First-principles data

Crystal & Space group & Functional & Coulomb parameter μ \\
\hline
monoclinic zirconium nitride Zr8N7 & C2/m & a calculation of the electrons' pair interaction (RPA screening on LDA's bands) & 0.18 \\